Simulation summary

Q: What does DFT-r2SCAN give for the (10-11) surface of ScIrGe (scandium iridium germanide) (#189)?
A: The specific surface energy is 1.90 J m-2.

Q: What does DFT-r2SCAN give for the (010) surface of MgHg2Te3 (magnesium mercury telluride) (#9)?
A: The specific surface energy is 0.20 J m-2.

Task: estimate the r2SCAN+rVV10 result for the (100) surface of InSbSe3 (#11).
Answer: specific surface energy 0.27 J m-2

Q: What does r2SCAN+rVV10 give for the (210) surface of SbTe3 (#123)?
A: The specific surface energy is 0.31 J m-2.

Task: estimate the DFT-r2SCAN result for the (120) surface of Ta-Cu-Al compound TaCuAl (#38).
Answer: specific surface energy 2.45 J m-2

Q: What does r2SCAN+rVV10 give for the (011) surface of Nb2CuSi2 (niobium copper silicide) (#71)?
A: The specific surface energy is 2.26 J m-2.

Q: What does r2SCAN+rVV10 give for the (101) surface of In2GeTe4 (I-4) (remark: may be polar)?
A: The specific surface energy is 0.35 J m-2.

Task: estimate the DFT-PBEsol result for the (310) surface of Rh-Be compound RhBe (#221).
Answer: specific surface energy 2.75 J m-2

Q: What does DFT-r2SCAN give for the (20-1) surface of Zr2NiGe2 (zirconium nickel germanide) (#12) (no spin)?
A: The specific surface energy is 1.61 J m-2.

Q: What does DFT-r2SCAN give for the (110) surface of Sr2NbO4 (strontium niobium oxide) (#139)?
A: The specific surface energy is 0.98 J m-2.

Task: estimate the DFT-r2SCAN result for the (100) surface of Na-Au-Sn compound Na2Au2Sn (#15).
Answer: specific surface energy 0.53 J m-2

Q: What does DFT-r2SCAN give for the (111) surface of Sr2CaLa2Ti3O12 (#1)?
A: The specific surface energy is 1.10 J m-2.

Q: What does r2SCAN+rVV10 give for the (01-1) surface of In3AsTe6 (#2) (remark: perhaps lowered by a distortion)?
A: The specific surface energy is 0.21 J m-2.

Task: estimate the DFT-r2SCAN result for the (111) surface of K4Si23 clathrate.
Answer: specific surface energy 0.73 J m-2

Q: What does DFT-r2SCAN give for the (211) surface of ScW2 (Fd-3m)?
A: The specific surface energy is 2.65 J m-2.

Task: estimate the DFT-r2SCAN result for the (201) surface of Hf4ZrC4 (C2/m).
Answer: specific surface energy 2.38 J m-2

Q: What does r2SCAN+rVV10 give for the (101) surface of Hg2ZnSe3 (mercury zinc selenide) (#9)?
A: The specific surface energy is 0.38 J m-2.

Q: What does DFT-r2SCAN give for the (212) surface of Fe-Rh compound Fe13Rh3 (#123)?
A: The specific surface energy is 2.61 J m-2.

Task: estimate the r2SCAN+rVV10 result for the (20-1) surface of Ag3Pb2Cl7 (silver lead chloride) (#8).
Answer: specific surface energy 0.36 J m-2

Task: estimate the DFT-r2SCAN result for the (001) surface of Ge5Te6 (#12).
Answer: specific surface energy 0.10 J m-2

Q: What does r2SCAN+rVV10 give for the (110) surface of ordered In0.875Al0.125As (#216)?
A: The specific surface energy is 0.72 J m-2.

Q: What does r2SCAN+rVV10 give for the (131) surface of Ca2Ni2Cu (Cmce) (no spin)?
A: The specific surface energy is 1.17 J m-2.

Task: estimate the DFT-r2SCAN result for the (130) surface of Zr3FeN (zirconium iron nitride) (#63).
Answer: specific surface energy 1.77 J m-2

Q: What does r2SCAN+rVV10 give for the (110) surface of Sr8P5I (#82)?
A: The specific surface energy is 0.73 J m-2.